formula & symmetry & case & theory & remark & result \\
\hline
LaRh₂Sn₂ & I4/mmm, no. 139 & - & r2SCAN & - & 5s orbital population per Sn atom (occupied states) 1.3; mean energy of the filled tin 5s states measured from the Fermi level -8.13 eV; 5p orbital population per Sn atom (occupied states) 2.7; mean energy of the filled tin 5p states measured from the Fermi level -3.20 eV \\
GdTe3 & Cmcm & - & r2SCAN+rVV10 & - & mean energy of the filled tellurium 5p states measured from the Fermi level -2.74 eV \\
Ca₂GePt & Amm2, no. 38 & - & r2SCAN & - & D(E_F) 0.54 per eV per atom \\
Pd₂PtZr & Cmcm, no. 63 & - & r2SCAN & - & Fermi-level DOS including spin-orbit effects 0.28 per eV per atom \\
K3Mo2O6F3 & P63/mmc & - & r2SCAN & - & splitting of the top two valence bands 0.00 eV \\
Ba3SrSi2O8 & P-3m1 & - & r2SCAN & - & effective mass of conduction electrons within the a–b plane 0.94 mₑ; m_e* along c 1.1 mₑ \\
Al₂NOY₆ & Fm3̄m, no. 225 & - & r2SCAN & - & avg. Bader charge (Y) 1.39 e; avg. Bader charge (Al) -2.30 e; avg. Bader charge (O) -1.59 e; avg. Bader charge (N) -2.12 e \\
Ru₅Sc₆ & Immm, no. 71 & - & r2SCAN & - & ħω_p (intraband, unscreened) 4.20 eV; lowest unscreened intraband plasma energy over electric-field directions 3.63 eV; lowest volume plasmon energy E_p 10.89 eV; solar absorptance of an opaque sample 43 %; light transmittance τ_v of a 10 nm layer 30 %; energy width ΔE of the hyperbolic window 0.00 eV \\
Ag₄Au₄Sn & I4/mmm, no. 139 & Sn-119 Moessbauer spectrometry & r2SCAN & - & Sn IS vs. CaSnO₃ or SnO₂ 2.03 mm/s; quadrupole splitting (QS) at the Sn site 0.09 mm/s \\
C2H7Cl2MnNO2 & C2/c & - & r2SCAN+U+rVV10 & - & 2p orbital population per C atom (occupied states) 2.5; DOS-weighted average of E − E_VBM over occupied C 2p states -5.49 eV; 2p orbital population per O atom (occupied states) 4.8; DOS-weighted average of E − E_VBM over occupied O 2p states -4.11 eV; 3p orbital population per Cl atom (occupied states) 5.7; DOS-weighted average of E − E_VBM over occupied Cl 3p states -2.40 eV \\
Y3Ni2Rh2Si4 & Immm & - & r2SCAN & - & Ni–Si nearest-neighbor distance 2.26 Å; Rh–Si nearest-neighbor distance 2.38 Å; Y–Si nearest-neighbor distance 2.95 Å; Y–Ni nearest-neighbor distance 3.03 Å \\
LaP₂PdRh & P4/nmm, no. 129 & - & r2SCAN & metallic, and in good metals electrons carry most of the heat & Pugh's ratio B/G 2.20; P-wave velocity V_P 5.49 km/s; v_t 2.92 km/s; average speed of sound 3.26 km/s; θ_D 375 K; theoretical minimum κ_L 0.94 W m-1 K-1 \\